LAK on r²SCAN geometries run on amorphous GaZnO_x (Ga/Zn = 1/5), Zn atom (bonded to 4 O at 1.92 to 1.98 Å), defect-free, quenched sample 4 (remark: such values missed their lab check; a learned potential made the glass) finished: nuclear quadrupole coupling constant C_Q of ⁶⁷Zn = -8.6 MHz
LAK on r²SCAN geometries run on amorphous In-Zn oxide (In:Zn = 2:1), Zn atom (bonded to 4 O; 3.89 Å from the defect) at an O vacancy (charge +2; the missing O was bonded to 3 In and 1 Zn; nearest metals In at 2.3 Å, In at 2.5 Å, In at 2.6 Å, In at 2.8 Å and Zn at 2.9 Å) (remark: such values missed their lab check; a learned potential made the glass; includes a lasting rearrangement of the glass) finished: nuclear quadrupole coupling constant C_Q of ⁶⁷Zn = 47.4 MHz
r²SCAN run on amorphous In-Zn oxide (In:Zn = 1:5), Zn atom (neighbours O at 1.97, 2.01, 2.02 and 2.02 Å; nearest metal Zn at 2.93 Å; 2.94 Å from the defect) at interstitial H (charge +1; as a hydroxyl; nearest metals Zn at 2.3 Å, Zn at 2.4 Å, Zn at 2.5 Å, Zn at 2.5 Å and Zn at 2.8 Å) (remark: such values missed their lab check; a learned potential made the glass) finished: nuclear quadrupole coupling constant C_Q of ⁶⁷Zn = 11.7 MHz, quadrupolar asymmetry = 0.79
r²SCAN with semicore states run on amorphous In-Ga-Zn oxide (In:Ga:Zn = 2:1:3), Zn atom (bonded to 5 O at 1.93 to 2.31 Å), defect-free, quenched sample 3 (remark: such values missed their lab check; a learned potential made the glass; the sign means little, as η is near 1) finished: nuclear quadrupole coupling constant C_Q of ⁶⁷Zn = 24.6 MHz
HSE06 on r²SCAN geometries run on amorphous GaZnO_x (Ga/Zn = 1/1), Zn atom (bonded to 4 O; 3.40 Å from the defect) at an O vacancy holding one H (charge -1; as H on metal; the missing O was bonded to 2 Ga and 1 Zn; nearest metals Ga at 1.2 Å, Ga at 1.7 Å, Zn at 2.7 Å, Ga at 3.5 Å and Zn at 3.6 Å) (remark: such values missed their lab check; a learned potential made the glass; metals trap two of the electrons) finished: nuclear quadrupole coupling constant C_Q of ⁶⁷Zn = 23.7 MHz
r²SCAN run on amorphous InZnO_x (In/Zn = 1/1), Zn atom (bonded to 4 O; 3.91 Å from the defect) at an O vacancy (charge 0; the missing O was bonded to 1 In and 2 Zn; nearest metals Zn at 1.4 Å, Zn at 1.7 Å, In at 1.9 Å, Zn at 3.4 Å and Zn at 3.5 Å) (remark: such values missed their lab check; a learned potential made the glass) finished: nuclear quadrupole coupling constant C_Q of ⁶⁷Zn = 22.8 MHz, quadrupolar asymmetry = 0.40
HSE06 on r²SCAN geometries run on amorphous GaZnO_x (Ga/Zn = 1/2), Zn atom (bonded to 4 O; to 5 O without the defect; 3.77 Å from the defect) at an O vacancy holding two H (charge 0; as two H on metals; the missing O was bonded to 1 Ga and 3 Zn; nearest metals Ga at 1.8 Å, Zn at 2.1 Å, Zn at 2.2 Å, Zn at 3.1 Å and Zn at 3.2 Å) (remark: such values missed their lab check; a learned potential made the glass; includes a lasting rearrangement of the glass) finished: nuclear quadrupole coupling constant C_Q of ⁶⁷Zn = -17.2 MHz
HSE06 on r²SCAN geometries run on amorphous InZnO_x (In/Zn = 1/3), Zn atom (neighbours O at 1.83, 1.85 and 1.88 Å; nearest metal Zn at 2.79 Å; 2.27 Å from the defect) at an O vacancy (charge +2; the missing O was bonded to 2 In and 2 Zn; nearest metals Zn at 2.3 Å, Zn at 2.4 Å, In at 2.5 Å, In at 2.6 Å and Zn at 2.9 Å) (remark: such values missed their lab check; a learned potential made the glass) finished: nuclear quadrupole coupling constant C_Q of ⁶⁷Zn = 63.8 MHz, quadrupolar asymmetry = 0.19
r²SCAN with semicore states run on amorphous InZnO_x (In/Zn = 1/2), Zn atom (bonded to 4 O at 1.94 to 2.15 Å), defect-free, quenched sample 4 (remark: such values missed their lab check; a learned potential made the glass) finished: nuclear quadrupole coupling constant C_Q of ⁶⁷Zn = -26.5 MHz
r²SCAN with semicore states run on amorphous 5:1:3 indium-gallium-zinc oxide, Zn atom (bonded to 4 O at 1.93 to 2.04 Å), defect-free, quenched sample 6 (remark: such values missed their lab check; a learned potential made the glass) finished: nuclear quadrupole coupling constant C_Q of ⁶⁷Zn = 20.6 MHz
LAK on r²SCAN geometries run on amorphous 5:1:6 indium-gallium-zinc oxide, Zn atom (bonded to 3 O; to 4 O without the defect; 2.88 Å from the defect) at an O vacancy (charge +2; the missing O was bonded to 1 In and 3 Zn; nearest metals Zn at 2.2 Å, In at 2.3 Å, Zn at 2.3 Å, Zn at 2.9 Å and Zn at 3.7 Å) (remark: such values missed their lab check; a learned potential made the glass; includes a lasting rearrangement of the glass) finished: nuclear quadrupole coupling constant C_Q of ⁶⁷Zn = 55.9 MHz
HSE06 on r²SCAN geometries run on amorphous In-Ga-Zn oxide (In:Ga:Zn = 1:1:2), Zn atom (bonded to 3 O and 1 H; to 4 O without the defect; 1.88 Å from the defect) at an O vacancy with one H 3.4 Å away (charge -1; as H on metal; the missing O was bonded to 1 Ga and 3 Zn; the metals nearest to the vacant site are Zn at 1.5 Å, Ga at 1.6 Å, Zn at 2.8 Å, Zn at 3.3 Å and Zn at 3.4 Å) (remark: such values missed their lab check; a learned potential made the glass; metals trap two of the electrons, and in HSE06 such forms are almost never as stable as charge +1) finished: nuclear quadrupole coupling constant C_Q of ⁶⁷Zn = 35.4 MHz